Calculated properties

4H-SiC (space group P63mc), Cl on C's site, 4H polytype, hexagonal (h) C site, charge -1, no free-carrier scattering, 1e20 defects/cm³
functional: HSE06 (partly with r²SCAN force constants) + T-matrix and Boltzmann transport
remark: the same calculation in r2SCAN missed its lab check on dopants that give free carriers; the defect's scattering is probably a little low; from a small supercell, whose images affect the defect strongly
average phonon-defect scattering rate at 2 THz: 0.19 ns⁻¹
average phonon-defect scattering rate at 3 THz: 1.3 ns⁻¹
average phonon-defect scattering rate at 4 THz: 5.6 ns⁻¹
average phonon-defect scattering rate at 6 THz: 120 ns⁻¹
average phonon-defect scattering rate at 8 THz: 180 ns⁻¹
average phonon-defect scattering rate at 12 THz: 140 ns⁻¹

CH4 adsorbed at the a-Si3N4 surface with 4.3 nm⁻² F and 4.3 nm⁻² NH, adsorbed without dissociation, 0.86/nm²
functional: HSE06-D3//r²SCAN+rVV10
remark: not checked against measurements; one small patch, and a learned potential made the glass; the surface is metastable, as it has a lower form
adsorbate binding energy Eb (more negative = stronger binding): -0.25 eV

non-crystalline LaAlO3, reaction La-O + HCl → La-Cl + H-O of one molecule with one La-O bond, at one 2.6 Å bond picked for a low product, with the attacked La bonded to 7 O, and the leaving O to 4 La at angles of 97°, 113° and 126° to the bond, in the product
functional: r²SCAN+rVV10
remark: a learned potential made the glass; other bonds change too; the molecule falls apart with no barrier
La···O separation of the attacked centre and the leaving atom: 3.63 angstrom
d(La–Cl) between the attacked atom and the Cl from the molecule: 2.90 angstrom
Cl(molecule)–H(transferred) distance: 3.05 angstrom
internuclear distance r from the migrating H to the leaving-group O: 0.99 angstrom

amorphous mixed oxide of indium, gallium and zinc in the atomic proportions 3:1:1, O atom (bonded to 1 In, 1 Ga and 1 Zn; to 2 In, 1 Ga and 1 Zn without the defect; 3.07 Å from the defect) at an O vacancy with one H 2.7 Å away (charge -1; as H on metal; the missing O was bonded to 2 In and 1 Ga; the metals nearest to the vacant site are In at 1.5 Å, Ga at 1.7 Å, In at 2.9 Å, Zn at 3.2 Å and In at 3.3 Å)
functional: r2SCAN meta-GGA
remark: such values missed their lab check; a learned potential made the glass; metals trap two of the electrons, and in HSE06 such forms are almost never as stable as charge +1; includes a lasting rearrangement of the glass
¹⁷O C_Q: 5.82 MHz
electric field gradient asymmetry parameter: 0.16

AbC AbC-stacked ZrSSe/ZrS2 heterobilayer with ZrSSe on top, ordered S-Zr-Se from the bottom, stacking listed bottom to top, anions in uppercase, layers strained to a common in-plane lattice constant
functional: HSE06 on r²SCAN+rVV10 geometries
remark: not checked against measurements
Ev(Γ) vs. top-surface vacuum level: -6.413 eV
VBM weight on layer 1 from the bottom: 0.00 %
VBM weight on layer 2 from the bottom: 100 %
M-valley conduction band edge Ec relative to the vacuum level on the upper side: -5.120 eV
CBM weight on layer 1 from the bottom: 72 %
CBM weight on layer 2 from the bottom: 28 %

SiF3 adsorbed on a silicon-terminated TaSi2(10-12) slab precovered with 3.9 chlorine atoms per nm², in-plane cell area 1.53 nm²
functional: rev-vdW-DF2
minimum Si-Si bond length between adsorbate and surface: 2.34 angstrom
longest F–Si bond in the adsorbed species: 1.61 angstrom

wurtzite AlN (space group P63mc), B on Al's site next to a vacancy of N, net spin 1 μB at charge +2 and 0 μB at charge +1
functional: HISS
remark: such values missed their lab check
vertical transition energy for radiative electron capture, initial charge state +2: 3.34 eV
Franck-Condon photoionization energy for electron release from charge +1: 5.85 eV
photon energy of vertical emission on hole capture at charge +1, if radiative: 0.77 eV
vertical optical transition energy for hole ionization at q = +2: 3.28 eV

amorphous SiO2 surface with 4.1 OH groups per nm², band of the Si-O stretch of OH bonded to Si (mixed with the motion of the slab's own bonds; the lower in wavenumber of 2 such; 2 modes per cell) at the reacting site before the step O-H* + O-HfBr3* → (O)2HfBr2* + HBr (earlier: HfBr4 binds at O-H and loses Br as HBr), in-plane cell area of 1.5 nm²
functional: DFT (PBEsol)
remark: one small patch, and a learned potential made the glass
average length of the stretching bonds: 1.617 angstrom

GaP (space group P6_3mc), hexagonal wurtzite, tensile loading parallel to [0001], cell otherwise free to deform
functional: HSE06 on r²SCAN geometries
remark: the same calculation in r2SCAN missed its lab check
ideal tensile strength (ITS) estimate at the critical strain from r2SCAN: 16.5 GPa

ZrO2 (space group Pca2_1), interstitial Co (Co_i)
functional: HSE06 hybrid DFT
remark: a lower state may be missing; less sure for a partly filled d or f shell; a charge may not be stable; the host's gap may be too narrow; this method missed its lab check
charge-state transition level (2-/3-) referenced to the VBM: 5.26 eV
charge-state transition level (2-/3-) under the CBM: 0.27 eV

MgO, substitutional Os on the Mg site (Os_Mg), charge +2, spin 1, about D4h symmetry, nucleus: Os with 6 O at 1.98 to 2.05 Å, part of the defect and with the most spin
functional: DD-PBE0 on HSE06 geometries
remark: transition-metal guests' couplings missed their lab check; much of the isotropic part may be the PAW potential's error; the PAW potential made test molecules' isotropic parts too large; the orbital term is left out, and may be large; the isotropic part lacks core polarization
¹⁸⁹Os isotropic hyperfine coupling constant: -407 MHz

reaction 4 Ti(CH3)Cl3(g) → Ti(s) + 3 TiCl4(g) + 4 CH3(g)
functional: CCSD(T) with measured sublimation enthalpies
ΔH(298 K) of reaction: 6.82 eV

Ti_Si in an amorphous HfO2/amorphous SiO2 stack between TiN(001) electrodes with 1.7 excess O per nm², 2.8 Å from the electrode's outer plane at interface 2 (with the amorphous SiO2), at a site bonded to 4 O, 8.6×10¹³ per cm²
functional: HSE06 hybrid DFT
remark: one site in one model; a hybrid's energy for a metal is a doubtful reference; not checked against measurements
formation energy at the electrode's Fermi level (against hcp Ti and Si): -0.69 eV

WC (space group P-6m2), suspended (0001)-oriented film, 0.71 nm in thickness,, 5 atomic layers, W-terminated on both sides, ordered F adlayer of 6.8 atoms/nm² on the top surface, T = 300 K, transport along [11-20]
functional: PBEsol + non-self-consistent spin-orbit coupling on rescaled r²SCAN geometries
remark: not checked against measurements
Sharvin conductance per width GSh/W at a Fermi-level offset of -0.2 eV: 5.09 G₀/nm
Sharvin conductance per width GSh/W at a Fermi-level offset of -0.1 eV: 5.24 G₀/nm
Sharvin conductance per width GSh/W at a Fermi-level offset of +0.1 eV: 4.90 G₀/nm
Sharvin conductance per width GSh/W at a Fermi-level offset of +0.2 eV: 4.94 G₀/nm

monoclinic-phase HfO2(-111) without adsorbates, one impact of a neutral 50 eV Ne atom, perpendicular impact, aimed 0.80 Å laterally from an O atom lying 1.2 Å beneath the top and 1.59 Å from a Hf atom 1.2 Å beneath the top, 0 K slab
functional: r²SCAN molecular dynamics
remark: not checked against measurements; one trajectory, not a mean
relaxed depth of the retained Ne below the topmost host atom (negative if above): 2.4 angstrom
distance from the Ne that stays to the nearest O atom (after relaxing): 2.35 Å
number of slab bonds broken and not re-formed between the remaining atoms after relaxation: 4
post-relaxation number of new bonds between the remaining slab atoms: 3

bare, unpassivated (100) TiN, N atom (in C4H13N2Si; bonded to 2 C and Si, and to Ti of the surface) of the adsorbed product of the step SiH(NMe2)3 → SiH(NMe2)2* + NMe2*, adsorbed at an areal density of 0.86/nm²
functional: r²SCAN on r²SCAN+rVV10 geometries
remark: the program warned about the relaxation's electronic state; the product may have lower forms; the hole is probably overscreened in this small cell
final-state Bader charge of N, including the core-hole charge: -1.29 e
increase in the adsorbate's Bader electron population with the core hole (an overestimate of the charge transfer): 0.49

K-doped monoclinic Hf0.5Zr0.5O2 (P21/c) with K on 6.25% of cation sites and charge-compensating vacancies on 4.69% of O sites, zero external stress, random alloy modelled by one Hf15Zr15K2O61 SQS
functional: DFT (PBEsol)
remark: not checked against measurements
mean high-frequency relative permittivity: 4.94

GaN, Zn–Mn defect pair (Zn_Ga–Mn_Ga), charge 0, spin 3/2, about Cs symmetry, nucleus: Ga with 4 N at 1.93 to 2.00 Å, 3.18 Å from the atom with the most spin
functional: HSE06 hybrid DFT
e²qQ/h for ⁶⁹Ga: 17.6 MHz
asymmetry parameter η: 0.08
site spin magnetisation (Voronoi-cell integration): 0.005 electrons
s-projected spin magnetization within the atom's PAW sphere: 0.003 electrons
p-projected spin magnetization within the atom's PAW sphere: 0.003 electrons
d-orbital spin population in the atom's PAW sphere: -0.001 electrons

ScF3(100) at its fivefold site, reaction Sc* + 3 F* + 2 CH3SH(g) → Sc vacancy + ScF(SCH3)2(g) + 2 HF(g) at a top Sc atom (originally bonded to 5 F), 1.62 nm² cell
functional: HSE06-D3(BJ)//r²SCAN+rVV10
remark: r2SCAN+rVV10 missed its lab check on which materials etch; includes a rearrangement of the surface; the vacancy's form may be peculiar to r2SCAN+rVV10
overall ΔE per removed atom: 7.53 eV

ZnTe, substitutional Ge on the Zn site (Ge_Zn), net spin moment: 0 μB for charge +2, 1 μB for charge +1
functional: DD-r²SCAN
remark: from an extrapolated curve; such barriers missed their lab check, and real ones can be far lower
classical electron capture barrier at charge +2 from the configuration coordinate diagram: 2.10 eV

amorphous gallium zinc oxide with an atomic Ga:Zn ratio of 1:5, Zn atom (bonded to 4 O at 1.93 to 2.15 Å), pristine, quenched model 4
functional: r2SCAN meta-GGA
remark: such values missed their lab check; a learned potential made the glass
⁶⁷Zn quadrupolar coupling constant C_Q: -20.6 MHz
electric field gradient asymmetry parameter: 0.51

the aqueous cleavage of the Ta-N bond of TaO(OH)2-NHTaO(OH)2 (a cluster model of the oxidised surface of a nitride of Ta) by acid hydrolysis with H3O⁺, 3 further explicit waters, etchant at 1 mol/L, hydrolysis
functional: LC-ωPBE-D3(BJ)/SMD//B3LYP-D4
remark: this method missed its lab check; the metal has fewer neighbors than in many solids, so may react far more easily than its film; the metal may hold too few waters; ωB97M-V's barriers on metals are below measured ones; forms with a further bridge, which can be much lower, were left out
free energy of activation ΔG_act (25 °C, max. rise from reactants or any prior minimum): 55.3 kJ/mol
log10 of the reaction rate per bond in 1/s from the Eyring equation at 25 °C with 1 M etchant: 3.1

heavily Cl-doped GaN (P6₃mc) at a doping level of 6.1×10²⁰ cm⁻³ (1.39% of N replaced), periodically doped with neutral impurities, r2SCAN cell parameters from before doping, excluding SOC
functional: TASK on r²SCAN geometries
remark: not checked against measurements
energy shift of the top of the valence band on doping, with the cores of the host atoms lined up: -0.050 eV
fraction of spectral weight preserved at the valence band edge: 97 %
Cl contribution to the valence band maximum: 0.1 %
energy shift of the bottom of the conduction band on doping, with the cores of the host atoms lined up: -0.101 eV
fraction of spectral weight preserved at the conduction band edge: 98 %
proportion of the CBM wavefunction residing on Cl: 0.4 %

perovskite BaZrO3 with 1 Zn for Zr and 2 Nb for Zr in 8 formula units, lowest arrangement found, stress-free, space group P4/m, pseudocubic axes a ≤ b ≤ c
functional: r²SCAN+rVV10
remark: not checked against measurements; its symmetry isn't settled
lattice parameter a: 4.138 angstrom
lattice parameter b: 4.167 angstrom
unit-cell edge length c: 4.167 angstrom
volume per f.u.: 71.84 Å^3
mean interoctahedral B–X–B bond angle: 179.6 °